Task: estimate the RPBE result for a near-interface Si dangling bond backbonded to 2 Si + 1 O, SiO2 on Si(001), model 3 (0.7 Å into the Si from interface 2, total charge 0, reaction: Si-H + H′2 → Si-H′ + HH′) (remark: one path at one site in one model; the products have a lower arrangement; the same calculation in HSE06 missed its lab check).
Answer: energy of the final state relative to the neutral passivated site alone and H2 in the gas 1.10 eV

Q: What does HISS give for a Si dangling bond (backed by one Ge, one O and one Si) near the interface of SiO2 on Si0.5Ge0.5(001) strained to Si (0.7 Å into the Si0.5Ge0.5 from interface 2, total charge 0, reaction: Si-H + H′2 → Si-H′ + HH′) (remark: one path at one site in one model; the products have a lower arrangement; the same calculation in HSE06 missed its lab check)?
A: The energy of the final state relative to the neutral passivated site alone and H2 in the gas is 0.85 eV.